Simulation summary

crystal & space group & method & result \\
\hline
BaMgRuIn2 & P4/mmm & DFT (r2SCAN) & interband contribution to ε$_{2}$ at 0.5 eV 1.3; interband contribution to ε$_{2}$ at 0.75 eV 1.6; interband contribution to ε$_{2}$ at 1 eV 2.6; interband contribution to ε$_{2}$ at 1.25 eV 7.1; interband contribution to ε$_{2}$ at 1.5 eV 11; interband contribution to ε$_{2}$ at 2 eV 15 \\
SrMgPd$_{4}$Sb$_{2}$ & No. 166 & DFT (r2SCAN) & interband contribution to ε$_{2}$ at 3 eV 6.3; interband contribution to ε$_{2}$ at 5 eV 5.6 \\
MgPd$_{3}$Ga & No. 63 & DFT (r2SCAN) & interband contribution to ε$_{2}$ at 0.5 eV 63; interband contribution to ε$_{2}$ at 0.75 eV 29; interband contribution to ε$_{2}$ at 1 eV 19; interband contribution to ε$_{2}$ at 1.25 eV 15; interband contribution to ε$_{2}$ at 1.5 eV 11; interband contribution to ε$_{2}$ at 2 eV 7.8 \\
TaPtSi & Pnma & DFT (r2SCAN) & interband contribution to ε$_{2}$ at 0.5 eV 53; interband contribution to ε$_{2}$ at 0.75 eV 23; interband contribution to ε$_{2}$ at 1 eV 20; interband contribution to ε$_{2}$ at 1.25 eV 18; interband contribution to ε$_{2}$ at 1.5 eV 23; interband contribution to ε$_{2}$ at 2 eV 19 \\
Mo$_{2}$As$_{3}$ & No. 12 & DFT (r2SCAN) & interband contribution to ε$_{2}$ at 3 eV 18; interband contribution to ε$_{2}$ at 5 eV 16 \\
Ni5Ga6 & Immm & DFT (r2SCAN) & interband contribution to ε$_{2}$ at 3 eV 10; interband contribution to ε$_{2}$ at 5 eV 12 \\
ThPa$_{2}$O$_{6}$ & No. 164 & DFT (r2SCAN) & interband contribution to ε$_{2}$ at 0.5 eV 31; interband contribution to ε$_{2}$ at 0.75 eV 18; interband contribution to ε$_{2}$ at 1 eV 4.9; interband contribution to ε$_{2}$ at 1.25 eV 3.6; interband contribution to ε$_{2}$ at 1.5 eV 2.9; interband contribution to ε$_{2}$ at 2 eV 1.6 \\
SrSnAs & No. 129 & r²SCAN+rVV10 & interband contribution to ε$_{2}$ at 0.5 eV 2.6; interband contribution to ε$_{2}$ at 0.75 eV 2.1; interband contribution to ε$_{2}$ at 1 eV 2.6; interband contribution to ε$_{2}$ at 1.25 eV 7.8; interband contribution to ε$_{2}$ at 1.5 eV 8.9; interband contribution to ε$_{2}$ at 2 eV 10 \\
SrAg$_{3}$Ni$_{4}$O$_{12}$ & No. 204 & r²SCAN+U & interband contribution to ε$_{2}$ at 3 eV 6.2; interband contribution to ε$_{2}$ at 5 eV 2.9 \\
SrZn$_{6}$Ga$_{4}$ & No. 187 & DFT (r2SCAN) & interband contribution to ε$_{2}$ at 0.5 eV 123; interband contribution to ε$_{2}$ at 0.75 eV 70; interband contribution to ε$_{2}$ at 1 eV 80; interband contribution to ε$_{2}$ at 1.25 eV 60; interband contribution to ε$_{2}$ at 1.5 eV 70; interband contribution to ε$_{2}$ at 2 eV 31 \\
ScAgAu$_{4}$ & No. 12 & DFT (r2SCAN) & interband contribution to ε$_{2}$ at 3 eV 13; interband contribution to ε$_{2}$ at 5 eV 6.9 \\
CaPtZn & P-62m & DFT (r2SCAN) & interband contribution to ε$_{2}$ at 3 eV 8.2; interband contribution to ε$_{2}$ at 5 eV 4.5 \\